First-principles data

- TaWMo in Fmm2: r2SCAN+rVV10 (remark: doubtful: it includes the strain energy of another functional's geometry) formation energy -0.08 eV/atom
- monoclinic CoTeI in P2_1/m, 2D slab, 1 layer thick: HSE06 hybrid DFT (remark: doubtful: it includes the strain energy of another functional's geometry) formation energy -0.28 eV/atom
- orthorhombic K2Li2TiSe4 in C222: r2SCAN meta-GGA formation energy -1.47 eV/atom
- half-Heusler HoPdBi: BEEF-vdW formation energy -0.81 eV/atom
- LuB2C in Pbam: vdW-DF-C09 (remark: doubtful: it includes the strain energy of another functional's geometry) formation energy -0.65 eV/atom
- tetragonal Ta4Rh5 in I4/mmm: BEEF-vdW (remark: doubtful: it includes the strain energy of another functional's geometry) formation energy -0.47 eV/atom
- NiAg2Cu2Al5 in Cm: DFT (PBEsol) formation energy -0.23 eV/atom
- orthorhombic GeSe2 (germanium diselenide) in Fdd2: PET-OMat-S+D3(BJ) (machine-learned potential) formation energy -0.22 eV/atom; vs observed: GeSe2 (phase not stated): formation enthalpy -93.2 kJ/mol (single crystal, 298.15 K, mean of two discrepant calorimetric methods, uncertainty 12 kJ/mol, fluorine combustion)
- orthorhombic ordered HfSn0.5Si0.5O4 in Imm2: DFT (PBEsol) formation energy -2.85 eV/atom
- tetragonal DyCu2Si2 in I4/mmm: MS-PBEl (remark: doubtful: it includes the strain energy of another functional's geometry) formation energy -0.55 eV/atom
- monoclinic ordered Al0.8Ga0.2P0.4As0.6 in Cm: WC (remark: doubtful: it includes the strain energy of another functional's geometry) formation energy -0.48 eV/atom
- Rh8Pt in I4/mmm: DFT (PBEsol) formation energy -0.01 eV/atom
- CdHg2Se3 in Cmc21: r2SCAN meta-GGA formation energy -0.40 eV/atom
- Ti8Pd2CoCu in C2/m: MACE-MPA-0 (machine-learned potential) formation energy -0.30 eV/atom
- trigonal Ti3MoRh2 in P-3m1: GAM (remark: doubtful: it includes the strain energy of another functional's geometry) formation energy -0.54 eV/atom
- monoclinic Li2ScSbS4 in P2/m: HSE06 hybrid DFT formation energy -1.30 eV/atom
- tetragonal Ta2AuAl in I4/mmm: r2SCAN+SOC (remark: doubtful: it includes the strain energy of another functional's geometry) formation energy -0.29 eV/atom
- trigonal Cd6S2Se3Te in P31m: DFT (PBEsol) formation energy -0.56 eV/atom
- Ag2ClBr in I-42d: r2SCAN meta-GGA formation energy -0.54 eV/atom
- tetragonal Y4CSn2 in I4/mmm: SevenNet-l3i5 (machine-learned potential) formation energy -0.69 eV/atom
- orthorhombic Cr3CN in Cmcm: PET-OMat-S (machine-learned potential) formation energy -0.33 eV/atom
- orthorhombic Nb2V3Ru3 in Cmmm: DFT (PBEsol) formation energy -0.23 eV/atom
- rhombohedral Ba3MoO6 in R-3: r2SCAN+rVV10 (remark: doubtful: it includes the strain energy of another functional's geometry) formation energy -2.85 eV/atom
- orthorhombic HfAuIn in Cmcm: optB86b-vdW (remark: doubtful: it includes the strain energy of another functional's geometry) formation energy -0.35 eV/atom
- hexagonal Hf3RhPd2Al3 in P-62m: mBEEF (remark: doubtful: it includes the strain energy of another functional's geometry) formation energy -0.88 eV/atom
- hexagonal NbMoSi in P-62m: DFT-LDA (remark: doubtful: it includes the strain energy of another functional's geometry) formation energy -0.57 eV/atom
- tetragonal ZrNi2Cu in I4/mmm: HSE06 hybrid DFT (remark: doubtful: it includes the strain energy of another functional's geometry) formation energy -0.31 eV/atom
- orthorhombic VSnS4 in Imma: r2SCAN meta-GGA formation energy -0.70 eV/atom
- monoclinic CrRh5 in Cm: MS-PBEl (remark: doubtful: it includes the strain energy of another functional's geometry) formation energy -0.01 eV/atom
- hexagonal Lu3NiGa2Ge3 in P-62m: BEEF-vdW (remark: doubtful: it includes the strain energy of another functional's geometry) formation energy -0.50 eV/atom
- tetragonal Y2ScTe2 in P4/mbm: BEEF-vdW (remark: doubtful: it includes the strain energy of another functional's geometry) formation energy -0.94 eV/atom
- hexagonal U3PdPt2In3 in P-6: MACE-MPA-0 (machine-learned potential) formation energy -0.36 eV/atom